Simulation summary

[DFT (r2SCAN)] LuIrSi (Pnma), (0 0 1) facet: electron work function = 2.89 eV
[HSE (33% exact exchange)] CuGaSe₂:Li ([Li] = 10^19 cm⁻³, growth temperature 700 °C, anion share 1, Cu share 1): acceptor ionization energy = 0.0408 eV
[r2SCAN+rVV10] LaIn₃ (Pm3̄m): net magnetic moment μ = 0.00 Bohr magnetons per atom
[DFT (r2SCAN)] CaLaCuSi₂ (Cmcm): mean atomic volume = 22.5 Å³/atom
[embedded-cluster CASCI(3,5) on r2SCAN orbitals] Cs2LiInF6:Cr³⁺: ²E energy = 1.953 eV, Stokes shift of the ⁴T_2 emission = 0.387 eV, luminescence photon energy ħω_em = 1.325 eV
[VASP (PBEsol with hybrid band edges)] WS2, doped with 10^17.6 cm⁻³ Nb, grown at 1100 °C with anion share 0.8: log₁₀(p/cm⁻³) = 16.70, dopant chemical potential relative to saturation = -1.49 eV
[DFT-PBEsol] Tb2TiN2S2 (Cmce) (remark: 4f moments left out): net magnetic moment μ = 0.00 Bohr magnetons per atom
[hybrid DFT (HSE06)] CsYSe2 (P63/mmc): theoretical smallest direct gap = 3.52 eV
[hybrid DFT (HSE06)] PdSnF₈ (C2): theoretical smallest direct gap = 3.16 eV
[hybrid DFT (HSE06)] Li₄TeI₂ (P3̄m1): theoretical smallest direct gap = 4.50 eV
[DFT (r2SCAN)] LiAl3O(BO4)(BO3) (P21/m): energy relative to competing phases = 30 meV per atom
[DFT (r2SCAN)] ZnZrSb2O8 (P2): ρ = 6.25 g/cm^3, energy relative to competing phases = 38 meV per atom, E_coh per atom = 5.02 eV per atom